{"compound": "iPrOH adsorbed on bare RuO2(110)", "system": "molecular adsorbate, areal density 0.85 nm⁻²", "method": "vdW-DF2", "shortest O(adsorbate)-Ru(surface) bond length [angstrom]": 2.21}
{"compound": "hafnon (hafnium(IV) silicate)", "system": "nearest-neighbor v_Hf–v_O pair, minimum-energy configuration at every charge state", "method": "DD-r2SCAN", "remark": "not checked against measurements", "lowest principal elastic dipole moment at charge -2 and E_F = E_v (positive sign: defect expands the lattice) [eV]": 8.0, "elastic dipole P_mid (intermediate eigenvalue, positive for outward expansion of the crystal), charge -2, E_F = VBM [eV]": 11.4, "maximum eigenvalue of the elastic dipole tensor P_ij for q = -2 and E_F = E_VBM (positive = expansive) [eV]": 25.1}
{"compound": "SiF2 adsorbed at the (011) face of PtSi with Si termination (axis convention b < a < c)", "method": "r2SCAN+rVV10//rev-vdW-DF2", "remark": "the same calculation in rev-vdW-DF2 missed its lab check", "binding energy to the surface (negative if bound) [eV]": -2.29, "formation energy referenced to gas-phase HF, SiH4 and H2 [eV]": -3.15}
{"compound": "gas-phase EI fragmentation pathway GeBrI2 + e⁻ → GeBrI + I⁺ + 2e⁻", "method": "r2SCAN-D4//ωB97X-D3(BJ)", "remark": "not checked against measurements", "thermodynamic threshold energy at 0 K [eV]": 11.55}
{"compound": "thermal ALD of TiAl on Al-terminated γ-TiAl(110) from TiCl4, then Al(CH3)3", "system": "doses: 10 Pa for 2 s then 100 Pa for 10 s, with 5 s purges", "method": "a mean-field microkinetic model on RPBE//rev-vdW-DF2 (worse than guessing on published processes)", "remark": "this model missed its lab check; saturation is unsure, as dense layers rebuild the surface; etching, with solid C favoured; that may be false, as this functional puts deposition too far uphill; the amount may depend on the film's assumed reach; the co-reactant alone keeps depositing its own metal; etching may be this functional's error", "net per-cycle Al growth at 300 °C [atoms/nm²]": -7.5, "net per-cycle Ti growth at 300 °C [atoms/nm²]": -7.5, "net per-cycle Al growth at 400 °C [atoms/nm²]": -7.5, "net per-cycle Ti growth at 400 °C [atoms/nm²]": -7.5}
{"compound": "the fourth transition state in the aqueous cleavage of the Si-N bond of Si(NH2)F2-NHSiH3 (a cluster model of silicon nitride) by F⁻", "system": "3 further explicit waters, etchant at 1 mol/L, associative path; at this point: Si-F forms", "method": "ωB97M-V/SMD//B3LYP-D4", "Si-N WBO (bond to leaving group)": 0.69, "intrinsic atomic orbital (IAO) charge on the Si center [e]": 1.89, "intrinsic atomic orbital (IAO) charge of the departing nitrogen [e]": -1.21, "Si-F Wiberg bond order (forming bond)": 0.15}
{"compound": "TiN (100), bare", "system": "MoCl5 adsorbed on a full inhibitor layer of aniline (bound by aniline → C6H6N* + ½ H2; 4.5 per nm²), supercell area 1.78 nm², p_gas = 10 Pa", "method": "transition-state theory on rev-vdW-DF2//r2SCAN+rVV10", "remark": "not checked against measurements; it binds more strongly between the inhibitors; its electronic state is in doubt; the adsorbed precursor is ionized, so this holds only at about one per cell; with estimated vibrations", "common logarithm of the fraction of sites occupied by the intact molecule at equilibrium at 400 °C, disregarding reactions": -6.7}
{"compound": "fourth transition state in the aqueous cleavage of the Ge-O bond of Ge(OH)3-OGeH3 (a cluster model of GeO2) by H2O2 (keeping its O-O bond)", "system": "3 further explicit waters, etchant at 1 mol/L, associative path; at this point: Ge-O breaks", "method": "B3LYP-D4/C-PCM", "length of the Ge–O bond to the leaving group [angstrom]": 2.438, "imaginary frequency magnitude [cm^-1]": 90}
{"compound": "perfect crystal of bcc Mo", "system": "pulled normal to (114) at 0 K with the lateral lattice held and no shear, in its smallest cell, which allows no slip", "method": "r2SCAN", "mean lateral stress (at the highest normal stress, tension positive) [GPa]": 29.0}
{"compound": "dangling bond on a silicon atom with two nitrogen and one oxygen nearest neighbors, in the vicinity of the Si4O5N2/Si(001) interface", "system": "1.9 Å into the amorphous Si4O5N2 from interface 1, total charge 0, reaction: Si• + NH3 → Si-NH2 + H", "method": "HISS", "remark": "one path at one site in one model; the bonds that change differ from those named; the released atom ends up bonded, not free; not checked against measurements", "reverse reaction barrier [eV]": 1.52}
{"compound": "Si44N62H26 model of a-SiN:H with 20% hydrogen content", "system": "reaction Si-N + H2O → Si-OH + H-N of one molecule with one Si-N bond, one scissile bond of 1.74 Å picked for a low-energy TS, attacked Si centre bearing 4 N, departing N bearing 1 H and 2 Si at 115° and 124° to the scissile bond", "method": "r2SCAN+rVV10", "remark": "the glass is a bond-switching model", "ΔE_ZPE (free gas + empty glass → pre-reactive complex) [eV]": 0.10}
{"compound": "CoCl2(10-14) slab", "system": "reaction Co* + 2 Cl* + 2 HCOOH(g) → Co vacancy + Co(HCOO)2(g) + 2 HCl(g) at a top Co atom (originally bonded to 5 Cl), lateral cell area of 1.49 nm²", "method": "rev-vdW-DF2//r2SCAN+rVV10", "remark": "r2SCAN+rVV10 missed its lab check on which materials etch", "overall reaction energy per removed atom [eV]": 2.67}
{"compound": "silicon(IV) oxide (SiO2)", "space_group": "P3_121, No. 152", "system": "alpha-quartz form, [2-1-13] tensile test, cell otherwise relaxed", "method": "PBEsol", "remark": "the indices depend on the axes' setting, which may be turned 180° about c from the usual one", "tensile Cauchy stress σ at a strain of 27.5% [GPa]": 42.5, "tensile Cauchy stress σ at a strain of 28.7% [GPa]": 44.2, "tensile Cauchy stress σ at a strain of 29.4% [GPa]": 44.8}
{"compound": "Y-substituted wurtzite GaN (16.7% cation-site substitution)", "system": "Ga40Y8N48 SQS (one configuration), (0001) film strained biaxially by -1%, homogeneous +P to -P or reverse switching through the layered hexagonal structure", "method": "r2SCAN", "remark": "the same calculation in r2SCAN+rVV10 missed its lab check; real films switch at far lower fields", "homogeneous-switching coercive field from the path's steepest slope, forward [MV/cm]": 39.4, "backward intrinsic coercive field (maximum-slope estimate from the switching path) [MV/cm]": 39.0}
{"compound": "electron-induced dipolar dissociation of gaseous TiHCl3 into Cl⁻ and TiHCl2⁺", "method": "B2GP-PLYP-D3(BJ)//ωB97X-D3(BJ)", "remark": "not checked against measurements; a ground state's spin is unsure", "thermodynamic threshold energy at 0 K [eV]": 9.34}
{"compound": "the gas-phase dissociative electron attachment e⁻ + SiOF(OH) → SiO(OH)⁻ + F", "method": "CCSD(T)//ωB97X-D3(BJ)", "remark": "not checked against measurements", "thermodynamic threshold energy at 0 K [eV]": 3.76}
{"compound": "Mg-doped tetragonal (P42/nmc) Hf0.5Zr0.5O2 with Mg on 3.12% of cation sites and compensating vacancies on 1.56% of O sites", "system": "polar-phase (111) in-plane lattice, ε_∥ = +3%, this phase in its lowest-energy epitaxial orientation, single quasirandom Zr16Hf15MgO63 supercell", "method": "HSE06 on r2SCAN+rVV10 geometries", "remark": "not checked against measurements; the tetragonal cell is distorted, and is tetragonal only on average", "offset of the highest occupied level from that of the polar Pca2_1 film, aligned at the anions [eV]": -0.07, "conduction-band offset relative to the polar Pca21 film (anion-aligned) [eV]": 0.27}
{"compound": "β-Si3N4(0001) (NH2: 6.0 nm⁻², NH: 6.0 nm⁻²)", "system": "etch step (*N)2(*NH)SiF + HF(g) → (*N)2SiF2···*NH2 (HF adding across the Si-N back bond (to *NH); biaxially strained by +4%), periodic slab with a lateral area of 1.62 nm²", "method": "r2SCAN+rVV10", "remark": "not checked against measurements", "adsorption energy of the pre-reaction complex (negative if exothermic) [eV]": -0.74, "reaction energy ΔE_r (product relative to isolated reactants) [eV]": 0.02, "reaction energy from separated reactants to product at the most favorable site found [eV]": -0.09}
{"compound": "perovskite-type SrHfO3 with 2 Sc on the Hf sublattice and 1 vacancy on the O sublattice per 8 formula units", "system": "most stable configuration found, stress-free, Pm symmetry, pseudocubic setting (a ≤ b ≤ c)", "method": "PBEsol on r2SCAN+rVV10 geometries", "remark": "this method missed its lab check", "electronic contribution to the permittivity along a": 4.36, "optical dielectric constant along the b axis": 4.39, "clamped-ion dielectric constant in the c direction": 4.41}
{"compound": "amorphous In-Ga-Zn-O (In:Ga:Zn = 3:1:1)", "system": "O atom (bonded to 1 In, 1 Ga and 1 Zn; 2.53 Å from the defect) at an O vacancy (charge +2; the missing O was bonded to 1 In and 2 Ga; nearest metals Ga at 2.0 Å, In at 2.1 Å, Ga at 2.3 Å, Zn at 2.7 Å and In at 3.4 Å)", "method": "HSE06 on r2SCAN geometries", "remark": "such values missed their lab check; a learned potential made the glass; the sign means little, as η is near 1", "¹⁷O C_Q [MHz]": -3.80}
{"compound": "(001)-oriented polar orthorhombic Hf0.5Zr0.5O2 (space group Pca2_1) between short-circuited (110)-oriented molybdenum electrodes", "system": "8 cation layers thick, ordered alloy, bcc Mo strained to match the film, abrupt interfaces, single domain, polarization relative to cubic fluorite, 1/2 extra H per outermost cation at the top interface, P pointing away from that interface", "method": "HSE06 band edges on the r2SCAN+rVV10 line-up", "remark": "this method missed its lab check", "electron Schottky barrier height with polarization pointing away from the interface [eV]": 1.98, "electron barrier height for polarization directed toward the interface [eV]": 1.83, "E_F − E_V at the interface that the polarisation points away from [eV]": 3.78, "φ_Bp at the interface where P points from the film into the electrode [eV]": 3.93}
{"compound": "Al0.75Sc0.25N in the NaCl (B1) structure containing 4.17% lutetium on the metal sites", "system": "stress-free, Al34Sc12Lu2N48 SQS supercell, one configuration", "method": "r2SCAN+rVV10", "remark": "not checked against measurements", "a-axis lattice parameter [angstrom]": 4.207}
{"compound": "Cu(CH3N(CH3)CH2C(CH3)O)(dmap) adsorbed on Cu(111)", "system": "dmap: 1-dimethylamino-2-propoxide", "method": "optB88-vdW//rev-vdW-DF2", "remark": "the same calculation in rev-vdW-DF2 missed its lab check", "formation energy relative to Cu(s), CH4(g), H2O(g), NH3(g) and H2(g) [eV]": 8.15}
{"compound": "Ba2BiSb2", "space_group": "Immm", "system": "r2SCAN structure, axes a < b < c", "method": "LAK", "remark": "without dispersion, so weakly bound layers or chains may lie too far apart", "areal ballistic conductance for transport normal to the (111) plane [×10¹⁵ S/m²]": 0.286}
{"compound": "interstitially dissolved oxygen at the asymmetric 77° boundary between (9 -5 -4 -3) and (-3 8 -5 -7) facing planes in hcp ruthenium", "system": "MLIP stability rank 35/116 (rank 1 most stable), solute coverage 1.09 atoms/nm²", "method": "r2SCAN + Landauer transport", "remark": "this method missed its lab check on pure metals' clean boundaries; the solute changed the boundary's structure; it moved off that site as it relaxed", "additional specific resistance due to the solute [fΩ m²]": 0.078, "ASR (area-specific resistance) [fΩ m²]": 0.782, "average reflection probability R for electrons incident from the (9 -5 -4 -3) grain [%]": 53.8, "average reflection probability R for electrons incident from the (-3 8 -5 -7) grain [%]": 57.2, "Landauer G/A [×10¹⁵ S/m²]": 0.7090}
{"compound": "gas-phase ion-pair formation e⁻ + GeH3Me → GeH3⁺ + CH3⁻ + e⁻", "method": "r2SCAN-D4//ωB97X-D3(BJ)", "remark": "not checked against measurements", "thermodynamic threshold energy at 0 K [eV]": 11.35}
{"compound": "a free-standing (100) film of 5 cation layers cut from rutile (P42/mnm) SnO2", "system": "bare", "method": "r2SCAN+rVV10", "remark": "not checked against measurements", "surface energy per unit area (mean of both faces) [J m⁻²]": 1.7, "energy with the rutile-structured bulk (P42/mnm) taken as zero [meV per cation]": 637.8, "magnitude of the vacuum-level offset between the two faces [eV]": 0.00}
{"compound": "aluminum- and cerium-doped Pca2_1 Hf0.5Zr0.5O2 with the two dopants on 6.25% and 3.12% of the cation sites respectively and 1.56% of the O sites vacant for charge compensation", "system": "zero stress, single Zr15Hf14Al2CeO63 SQS, single domain, axis 1 ∥ long axis, axis 3 ∥ P (fluorite reference)", "method": "PBEsol", "remark": "not checked against measurements", "piezoelectric tensor component d33 [pm/V]": -3.5, "piezoelectric tensor component d31 [pm/V]": -1.8, "piezoelectric tensor component d32 [pm/V]": -2.8, "piezoelectric tensor component d15 [pm/V]": -2.3, "piezoelectric tensor component d24 [pm/V]": 11.1, "d33,f of a substrate-clamped film along the c axis [pm/V]": -4.95}
{"compound": "ordered Hf0.5Zr0.5O2", "space_group": "P-1, No. 2", "system": "Mg_Hf, chemically ordered alloy", "method": "DD-RSH-CAM", "(0/2−) thermodynamic transition level above the valence band edge [eV]": 2.04, "(0/2−) thermodynamic transition level below the conduction band edge [eV]": 4.47}
{"compound": "osmium (Os)", "space_group": "P6_3/mmc, No. 194", "system": "unsupported 1.73-nm-thick nanosheet with (0001) faces, made, 8 ML, T = 300 K, I ∥ [11-20]", "method": "RPBE on rescaled r2SCAN geometries", "remark": "not checked against measurements", "conductance per unit width in the ballistic limit (Fermi energy shifted by -0.2 eV) [G₀/nm]": 27.3, "conductance per unit width in the ballistic limit (Fermi energy shifted by -0.1 eV) [G₀/nm]": 28.7, "conductance per unit width in the ballistic limit (Fermi energy shifted by +0.1 eV) [G₀/nm]": 30.1, "conductance per unit width in the ballistic limit (Fermi energy shifted by +0.2 eV) [G₀/nm]": 30.6}
{"compound": "ferroelectric orthorhombic (Pca2_1) ZrO2(111) sandwiched between short-circuited Si-terminated NiSi2(111) electrodes", "system": "6 cation planes thick, fluorite-type NiSi2 strained to fit the film, abrupt single-domain model, polarization counted from cubic fluorite, at the interface that the polarization points toward", "method": "r2SCAN+rVV10", "remark": "not checked against measurements; the electrode is strained by up to 5.6%", "number of contacts from film O to electrode Si, normalized by interface area [per nm²]": 4.4, "min. contact length (film O to electrode Si) [angstrom]": 1.69, "average length of interfacial contacts between O atoms of the film and Si atoms of the electrode [angstrom]": 1.73, "number of contacts from film Zr to electrode Si, normalized by interface area [per nm²]": 19.7, "min. contact length (film Zr to electrode Si) [angstrom]": 2.89, "average length of interfacial contacts between Zr atoms of the film and Si atoms of the electrode [angstrom]": 3.16}
{"compound": "Al0.25Ga0.75N(0001)–Al2O3 interface structure", "system": "O atom (bonded to 3 Al at 1.71 to 1.87 Å; 2.9 Å from the defect's centre; 5.1 Å into the amorphous Al2O3 from the interface at the Ga face (0001) of Al0.25Ga0.75N) at an O vacancy (charge +2; 4.8 Å into the amorphous Al2O3 from the interface at the Ga face (0001) of Al0.25Ga0.75N) in a stack", "method": "PBEsol ΔSCF on HSE06 geometries", "remark": "atoms' shifts narrowly missed their lab check; one small model of the interface; the glass has partly ordered; includes a wider rearrangement of the stack", "E_B − ⟨E_B⟩ for O 1s (average taken inside the amorphous Al2O3 without the defect) [eV]": 0.10, "initial-state contribution to the O 1s core-level shift relative to the mean line position inside defect-free amorphous Al2O3 [eV]": -0.09, "screening contribution to the O 1s binding-energy shift with respect to the average inside the a-Al2O3 without the defect [eV]": 0.19}